r2SCAN ΔSCF on r2SCAN+rVV10 geometries predicts that a surface Ir atom (bonded to 9 Ir, and to 2 C and Ir of the adsorbate; 0.3 Å above the adsorbate-free surface's top heavy atom) beside intact adsorbed (1,3-cyclohexadiene)(methylcyclopentadienyl)iridium on bare Ir(111) (coverage 0.98 per nm²) (remark: its lab check passed, but had no case like this; partly dissociated, with a bond stretched by over 18%) has an Ir 4f7/2 core-level binding energy (CLBE, Fermi-level reference, aligned to one measured peak) of 60.59 eV, an E_B(Ir 4f7/2) − E_B(substrate Ir 4f7/2) of -0.21 eV, an Ir 4f7/2 CLS in the initial-state approximation, relative to the substrate peak of -0.30 eV and a final-state contribution to the Ir 4f7/2 core-level shift relative to the substrate peak of 0.09 eV.